DFT results

r²SCAN predicts that Mn3Fe5 [Pmm2] has a density of 7.40 g/cm³. r²SCAN predicts that Ba₈Ag₂In [C2/m, No. 12] (remark: elastically unstable) has a density of 4.63 g/cm³. r²SCAN gives Ti₅Ir₆Al [Immm, No. 71] a density of 13.4 g/cm³. r²SCAN gives SrSn₂F₆ [C2/c, No. 15] (remark: elastically unstable) a density of 4.76 g/cm³. r²SCAN gives WN₂ [P6₄22, No. 181] a density of 5.65 g/cm³. When WN2 (phase not stated) is measured, the density is 7.7 g/cm³ (298 K). r2SCAN+rVV10 predicts that Ge2Sb2Te5 [Cm] has a density of 6.14 g/cm³. As measured, Ge2Sb2Te5 (trigonal, P-3m1) has a density of 6.35 g/cm³ (single crystal, X-ray density). r²SCAN predicts that BaGdO₃ [Imma, No. 74] has a density of 6.80 g/cm³. r2SCAN+rVV10 predicts that ordered AgTe₀.₅Se₀.₅ [Cm, No. 8] has a density of 6.63 g/cm³.